Simulation summary

r2SCAN meta-GGA run on Ho₃ReB₇ (space group Cmcm) finished: plasma frequency ω_p = 1.86 eV, root-mean-square Fermi velocity = 2.26 ×10⁵ m/s, product of resistivity and mean free path = 38.4 ×10⁻¹⁶ Ω m², smallest principal plasma frequency = 1.57 eV, maximum plasma frequency = 2.31 eV, product of resistivity and electron mean free path along the most favourable axis = 26.5 ×10⁻¹⁶ Ω m²